Formula & Theory & Remark & Result \\
\hline
Sn (100) in contact with La$_{2}$SiO$_{5}$ ($\bar{1}$01) (X1 oxyorthosilicate type) & r2SCAN+rVV10 & this method failed a lab check: a work of adhesion's change between two substrates & work of separation 0.57 J/m²; work of adhesion (at most twice the metal's surface energy) 0.57 J/m²; contact angle 92 degrees \\
monolayer MoSSe (S side down) on Cu(110) & r2SCAN+rVV10 with HSE06 band edges & this method failed a lab check: a barrier's change between two contacts, against spectra & electron barrier 0.384 eV; hole barrier 1.564 eV \\
3C-SiC (001)–ZrNi$_{3}$ interface & r²SCAN & - & interface energy 1.54 J/m² \\
P3121 BaZnO2(10-10) on R-3m NaLuS2(0001) & r2SCAN+rVV10 & - & work of separation 1.18 J/m²; shortest distance across 2.23 Å; interface dipole 2.20 eV \\